Crystal & Space group & Theory & Result \\
\hline
Y$_{2}$SrK$_{7}$B$_{15}$O$_{30}$ & R32, #155 & r²SCAN & hole effective mass m$_{h}$* in the (001) plane 4.5 m_e; effective mass of holes in the c direction 4.9 m_e \\
Sn$_{2}$CaRb$_{2}$S$_{4}$ & C2/m, #12 & r²SCAN+rVV10 & hole mass along the b-axis 0.31 m_e; hole eff. mass (2° from a) 1.0 m_e; hole effective mass at 2° from the c* axis 17 m_e \\
PrDyO$_{4}$H$_{2}$ & Pm, #6 & r²SCAN & hole effective mass along [100] 1.4 m_e; hole mass along the b-axis 1.7 m_e; effective hole mass along the ab-plane normal 6.4 m_e \\
orthorhombic silver aluminum oxide & - & r²SCAN & effective mass of holes in the c direction 2.0 m_e; hole mass along the b-axis 3.9 m_e; hole effective mass along [100] 6.7 m_e \\
BaSeS$_{3}$ & P2$_{1}$/m, #11 & r²SCAN+rVV10 & hole mass along the b-axis 0.41 m_e; hole effective mass along a* 0.86 m_e; effective mass of holes in the c direction 9.9 m_e \\
VH$_{2}$Cl$_{6}$ & C2, #5 & r²SCAN+U+rVV10 & hole effective mass m$_{h}$* at 2° from [001] 2.9 m_e; hole mass 2° off the bc-plane normal 23 m_e \\
C18H48Si4Sn & R3 & r²SCAN+rVV10 & hole effective mass m$_{h}$* in the (001) plane 39 m_e; effective mass of holes in the c direction 18 m_e \\
Np$_{2}$YK$_{3}$S$_{6}$ & C2/m, #12 & r²SCAN+rVV10 & hole effective mass along [100] 0.93 m_e; hole mass along the b-axis 0.96 m_e; effective hole mass along the ab-plane normal 13 m_e \\
IrMgLa$_{2}$O$_{6}$ & P2$_{1}$/c, #14 & r²SCAN & hole mass along the b-axis 2.4 m_e; hole eff. mass (7° from a) 3.3 m_e; hole effective mass at 7° from the c* axis 16 m_e \\
Tl$_{2}$TeF & C2/m, #12 & r²SCAN+rVV10 & hole mass along the b-axis 0.51 m_e; hole effective mass at 31° from [101] 0.60 m_e; hole effective mass at 21° from [10−1] 0.96 m_e \\
Nb$_{4}$Y$_{5}$La$_{7}$O$_{28}$ & Pm, #6 & r²SCAN & hole effective mass at 3° from [10−1] 1.1 m_e; hole mass along the b-axis 4.4 m_e; hole mass 23° off the bc-plane normal 4.7 m_e \\
thenardite-type silver(I) sulfate & - & r²SCAN & hole effective mass along [100] 1.7 m_e; effective mass of holes in the c direction 2.0 m_e; hole mass along the b-axis 3.0 m_e \\
berlinite (aluminum orthophosphate) & - & r²SCAN & hole effective mass m$_{h}$* in the (001) plane 15 m_e; effective mass of holes in the c direction 3.6 m_e \\
TlNa$_{5}$Br$_{6}$ & C2/m, #12 & r²SCAN+rVV10 & hole effective mass at 4° from [101] 1.0 m_e; hole mass along the b-axis 4.0 m_e; hole effective mass at 4° from [10−1] 7.9 m_e \\
C13H17NOS & P-1 & r²SCAN+rVV10 & hole mass 5° off the bc-plane normal 3.4 m_e; hole effective mass at 19° from [01−1] 24 m_e; hole effective mass at 14° from [011] 38 m_e \\
PON$_{3}$H$_{6}$ & P2$_{1}$/c, #14 & r²SCAN+rVV10 & hole effective mass m$_{h}$* at 16° from [001] 3.1 m_e; hole mass along the b-axis 6.3 m_e; hole mass 16° off the bc-plane normal 14 m_e \\